DFT results

Formula; Space group; Case; Theory; Near-Fermi-level density of states (DOS, window half-width ≈ 0.4 eV) [states/eV per atom]
tantalum silicide (Ta3Si2); P4/mbm; neutral Ta(Si), supercell size: 30 atoms; vdW-DF3-opt2; 0.520